Simulation summary

| compound | space group | system | method | remark | result |
|---|---|---|---|---|---|
| a-InGaZnO (In:Ga:Zn = 1:2:1) | - | Ga atom (bonded to 4 O; 3.24 Å from the defect) at an O vacancy holding two H (charge 0; as two H on metals; the missing O was bonded to 1 In, 1 Ga and 1 Zn; nearest metals Zn at 1.8 Å, Ga at 2.1 Å, In at 2.6 Å, Ga at 3.1 Å and Ga at 3.2 Å) | LAK on r²SCAN geometries | such values missed their lab check; a learned potential made the glass | quadrupole coupling C_Q of ⁷¹Ga -8.6 MHz |
| MgO | Fm-3m | Ni on Mg's site, charge -1, spin 1/2, about D2h symmetry, nucleus: Ni with 6 O at 2.15 to 2.26 Å, part of the defect and with the most spin | PBEsol on HSE06 geometries | not checked against measurements; not a gapped ground state in this method | quadrupole coupling eQVzz/h of ⁶¹Ni 58.9 MHz |
| dissociation of adsorbed CH₃CH₂I into adsorbed C₂H₅ and I on PF₃-precovered Mo(110) (3.6 PF₃ per nm²) | - | slab area 1.12 × 10⁻¹⁴ cm² per cell | RPBE//rev-vdW-DF2 | further bonds break past the saddle | activation barrier from the adsorbed reactant 0.23 eV; reverse activation barrier from the separately adsorbed products 2.07 eV; energy of the transition state less that on the clean surface, both relative to the gas -0.15 eV |
| BSG oxide with a 4:15 B-to-Si atomic ratio (simulation cell Si₃₀B₈O₇₂) | - | one HF molecule, at one cell's bottleneck, in a ring of 6 Si, 1 B and 7 O atoms, centred 2.13 Å from the nearest atom of the undisturbed glass, closest contact H to O 1.59 Å | rev-vdW-DF2 on r²SCAN+rVV10 geometries | not checked against measurements; the glass is a bond-switching model; one of the path's saddles is unconfirmed, so the barrier may be too low | barrier to permeation (highest point of the easiest path through the glass, relative to the free gas) 0.11 eV; barrier to diffusion (highest point of the easiest path through the glass, relative to the lowest site) 0.59 eV |
| c-elemental silicon | - | complex formed by a substitutional S atom and a substitutional Bi atom, charge 0, spin 1/2, about Cs symmetry, nucleus: Bi with 3 Si at 2.62 Å, part of the defect, 3.82 Å from the atom with the most spin | r²SCAN on HSE06 geometries | probably depends on the cell's size; rough, as it's sensitive to the k-mesh; the isotropic part lacks core polarization | isotropic ²⁰⁹Bi hyperfine coupling a 476 MHz; axial ²⁰⁹Bi hyperfine coupling b (A∥ = a + 2b) 1.86 MHz |
| fluorite calcium difluoride | - | Cl at an interstitial site | HSE06 | a lower state may be missing; the guest may have taken a host atom's site; a further charge may be stable; the carriers may be the host's own; a charge may not be stable; this method missed its lab check | highest stable charge 3 e |
| Nb monomer on Cu(110) | - | - | transition-state theory on r²SCAN+rVV10 | this method missed its lab check on barriers; the adatom is metastable, as it's lower once it enters or rearranges the surface; functionals disagree on its spin; the prefactor is assumed, and may be tenfold off; only a scale, as the barrier is under 3 kT | rate per path of exchange with a surface atom (400 °C) 1.2e+11 s⁻¹ |
| zirconium orthosilicate | I4₁/amd, no. 141 | Cl at an interstitial site | DD-RSH-CAM | a lower state may be missing; this method missed its lab check | transition level above valence band (0/-1) 3.74 eV; transition level below conduction band (0/-1) 4.25 eV |
| hydroxylated bixbyite In2O3(111), with 3.4 bridging OH per nm² | - | reaction O-H* + SiH2Cl2 → O-SiH2Cl* + HCl (first ligand exchange), 1.78 nm² cell | RPBE//r²SCAN+rVV10 | not checked against measurements; other bonds change too | reaction energy (from the separated reactants to the separated products) 0.12 eV |
| SiO₂/Si₃N₄ stack | - | Si atom (bonded to 3 N at 1.80 to 2.12 Å; 3.4 Å from the defect's centre; 6.3 Å into the amorphous Si3N4 from the other interface) at an N vacancy (charge -2; spin moment 1 μB; 4.6 Å into the amorphous Si3N4 from the interface) in a stack | HSE06 ΔSCF | atoms' shifts narrowly missed their lab check; one small model of the interface; the mean of any spin-split line; atoms move off their sites; the frozen core made Si's shifts 12% too large in test molecules | core-level Si 2p binding-energy shift (relative to the same atom without the defect) -2.57 eV |
| atomistic model 2 of the all-amorphous SiO₂-on-InGaZnO₄ stack | - | O atom (bonded to 2 Si at 1.64 to 1.65 Å with an angle of 113°; 3.2 Å from the defect's centre; 5.2 Å into the amorphous SiO2 from the interface) at an O vacancy with added H (charge +1; 5.7 Å into the amorphous SiO2 from the interface) in a stack | PBEsol ΔSCF on HSE06 geometries | atoms' shifts narrowly missed their lab check; one small model of the interface; includes this model's interface dipole | core-level O 1s binding-energy shift (relative to the mean line inside the amorphous InGaZnO4 without the defect) 2.41 eV; initial-state part of the O 1s shift (relative to the mean line inside the amorphous InGaZnO4 without the defect) 0.70 eV; final-state (screening) part of the O 1s shift (relative to the mean line inside the amorphous InGaZnO4 without the defect) 1.71 eV |
| single niobium adatom on the clean tantalum-terminated (0001) surface of θ-TaN | - | no reaction with the surface | RPBE | the same calculation in r2SCAN+rVV10 missed its lab check | binding energy against the free atom (positive if bound) 5.60 eV |